Computed values

Q: What does r2SCAN give for CsLuCl2Br2 (space group #160) (at 2 GPa)?
A: The ΔV/V is -6.529 %.

Q: What does r2SCAN give for Mo2Au (space group I4/mmm) (at 20 GPa)?
A: The ΔV/V is -6.823 %.

Q: What does r2SCAN give for Cd2WNbN4 (space group P-6m2) (at 5 GPa)?
A: The ΔV/V is -2.083 %.

Q: What does r2SCAN give for TaV7 (space group #139) (at 4 GPa)?
A: The ΔV/V is -2.012 %.

Q: What does r2SCAN give for InGa3BAs5 (space group #160) (at 6 GPa)?
A: The ΔV/V is -6.737 %.

Task: estimate the HSE06 result for ZnS (space group #156) (at 4 GPa).
Answer: ΔV/V -4.698 %

Q: What does r2SCAN give for Nb5CN4 (space group #166) (at 5 GPa)?
A: The ΔV/V is -1.545 %.

Q: What does PBEsol give for GdSH (space group P4/nmm) (at 2 GPa)?
A: The ΔV/V is -2.166 %.